## NaSnI3 (No. 8)
r2SCAN+rVV10 results
total magnetic moment per atom: 0.0 μB/atom

## Na2Se3 (No. 36)
HSE results
computed band gap Eg: 1.3 eV

## L10 PdZn (P4/mmm)
r²SCAN results
r2SCAN electron-phonon resistivity at room temperature in the lowest-resistivity direction: 2.70 uOhm cm
r2SCAN electrical resistivity anisotropy ratio (max/min): 1.85
phonon-limited resistivity at 77 K from the Ziman formula (r2SCAN): 0.71 uOhm cm
temperature coefficient of resistivity (TCR) due to electron-phonon scattering at room temperature, calculated with r2SCAN: 0.35 % per K
electron mean free time in the Drude model at room temperature: 22.8 fs
r2SCAN plasma frequency: 7.43 eV

## MgPtSi (No. 62)
r2SCAN, from the optical spectrum results
conduction-electron plasma energy: 5.15 eV